Calculated properties

Q: What does r2SCAN+rVV10//rev-vdW-DF2 give for decomposition of adsorbed CCCC to adsorbed CCC and adsorbed atomic carbon on the Ir(111) surface (remark: not checked against measurements)?
A: The ΔE$_{r}$ (each adsorbed species calculated separately) is -0.58 eV.

Q: What does rev-vdW-DF2//r2SCAN+rVV10 give for the reaction [C5H7O2]* + Ru(dmbd)(CO)3 → [C5H7O2]Ru(dmbd)(CO)2* + CO (Ru(dmbd)(CO)3 = tricarbonyl(2,3-dimethylbutadiene)ruthenium) at a full inhibitor layer of acetylacetone (enol) (bound by Hacac → C5H7O2* + ½ H2; 2.5 per nm²), less one molecule per cell, on bare Ru(0001) (1.57 nm² cell) (remark: not checked against measurements; other bonds change too)?
A: The energy of the separated products relative to the separated reactants is 0.67 eV.

Q: What does r2SCAN+rVV10 give for the reaction HfCl4 → HfCl3* + Cl* at a full inhibitor layer of butylphosphonic acid (bound by BuPO3H2 → PC4H10O3* + ½ H2; 5.4 per nm²), less one molecule per cell, on clean W(110) surface (slab cell with a surface area of 1.48 nm²) (remark: not checked against measurements; the inhibitors move aside, over an unknown barrier; the reference layer relaxed to a lower form)?
A: The reaction energy from the separated reactants to the adsorbed products is -0.83 eV.

Q: What does optB88-vdW//rev-vdW-DF2 give for the elementary step SiBr$_{2}$N(CH$_{3}$)$_{2}$* + * → SiBrN(CH$_{3}$)$_{2}$* + Br* on tetragonal MoSi$_{2}$(112) with Si termination (remark: not checked against measurements)?
A: The ΔE$_{r}$ (each adsorbed species calculated separately) is -0.18 eV.

Q: What does optB88-vdW//rev-vdW-DF2 give for the reaction Ti(Cp)* → Ti* + (Cp)* on Si/Ti-terminated C54-TiSi2(131) (axes a < b < c) (remark: this method puts whole depositions too far uphill)?
A: The ΔE$_{r}$ (each adsorbed species calculated separately) is 0.68 eV.

Q: What does rev-vdW-DF2//r2SCAN+rVV10 give for the etch step HF(g) → F (on 1 Al) + H (on 1 O) (HF splitting its H-F bond, starting over Al and O) on pristine α-Al$_{2}$O$_{3}$(1-102) (1.22 nm² slab model) (remark: not checked against measurements)?
A: The E$_{rxn}$ (product minus isolated reactants) is -2.10 eV.

Task: estimate the optB88-vdW//rev-vdW-DF2 result for CHCHO(ads) → C$_{2}$H$_{2}$(ads) + O(ads) on the Co(0001) surface (remark: not checked against measurements).
Answer: ΔE$_{r}$ (each adsorbed species calculated separately) -1.00 eV

Task: estimate the r2SCAN+rVV10//rev-vdW-DF2 result for the surface reaction cyclo[CCCH$_{2}$CHCHCHCHCH](ads) → cyclo[CCCHCHCHCHCHCH](ads) + H(ads) on IrSi(011) (Si termination, b < a < c setting) (remark: not checked against measurements).
Answer: ΔE$_{r}$ (each adsorbed species calculated separately) 0.28 eV

Q: What does r2SCAN+rVV10//rev-vdW-DF2 give for the reaction Mo(PF3)2* → Mo(PF3)* + PF3* on Mo(110) (remark: this method puts whole depositions too far uphill)?
A: The ΔE$_{r}$ (each adsorbed species calculated separately) is 0.46 eV.

Task: estimate the r2SCAN+rVV10//rev-vdW-DF2 result for the reaction Ti(N(CH3)2)Cl* → Ti(N(CH3)2)* + Cl* on Al-terminated Al3Ti(110) (remark: this method puts whole depositions too far uphill; may include the slab's own magnetism; the program warned about an electronic state).
Answer: ΔE$_{r}$ (each adsorbed species calculated separately) 0.92 eV

Task: estimate the optB88-vdW//r2SCAN+rVV10 result for the reaction O-H* + Ru(chd)(CO)3 → O-Ru(CO)3(chd·H)* (Ru(chd)(CO)3 = tricarbonyl(1,3-cyclohexadiene)ruthenium) at a full inhibitor layer of acetic acid (bound by AcOH + OH* → C2H3O2* + H2O; 3.4 per nm²), less one molecule per cell, on amorphous SiO2 with 4.1 OH per nm² (1.45 nm² cell) (remark: not checked against measurements; one patch of a glass that a learned potential made; the slab has a lower form).
Answer: reaction energy from the separated reactants to the adsorbed products -0.33 eV

Task: estimate the HSE06-D3(BJ)//r2SCAN+rVV10 result for the reaction [C4H9S]* + Ru(tmm)(CO)3 → [C4H9S]Ru(tmm)(CO)2* + CO (Ru(tmm)(CO)3 = tricarbonyl(trimethylenemethane)ruthenium) at a full inhibitor layer of butanethiol (bound by BuSH + OH* → C4H9S* + H2O; 5.2 per nm²), less one molecule per cell, on amorphous InGaZnO$_{4}$ with 6.9 OH/nm² (slab cell with a surface area of 1.16 nm²) (remark: not checked against measurements; one patch of a glass that a learned potential made; the separated products may be too high; the slab has a lower form).
Answer: energy of the separated products relative to the separated reactants 1.19 eV